Computed values

RPBE on rescaled r2SCAN geometries predicts that B trapped at a vacancy of Si in CoSi2 (space group Fm-3m) (B next to 4 Co and 3 Si) (remark: not checked against measurements; the lowest interstitial has a host atom off its site, which may take a high barrier to reach; in the undisturbed crystal it would dissolve less, bind to vacancies much more strongly and perhaps move faster) has a binding energy of interstitial boron to the vacancy excluding ZPE (positive for attraction) of 1.23 eV and a trapping energy of interstitial boron at the vacancy (positive if trapping is favourable, including r2SCAN zero-point energy) of 1.22 eV.

r²SCAN gives boron trapped by the tantalum vacancy in TaSi$_{2}$ (space group P6$_{2}$22) (B adjacent to 4 Si) (remark: not checked against measurements) a binding energy of interstitial boron to the vacancy excluding ZPE (positive for attraction) of 0.70 eV and an E$_{bind}$(B_i–vacancy) incl. ZPE (attraction positive) of 0.70 eV.

PBEsol on rescaled r2SCAN geometries gives boron trapped by the niobium vacancy in NbSi$_{2}$ (space group P6$_{2}$22) (B adjacent to 4 Si) (remark: not checked against measurements) a binding energy of interstitial boron to the vacancy excluding ZPE (positive for attraction) of 0.46 eV and a trapping energy of interstitial boron at the vacancy (positive if trapping is favourable, including r2SCAN zero-point energy) of 0.46 eV.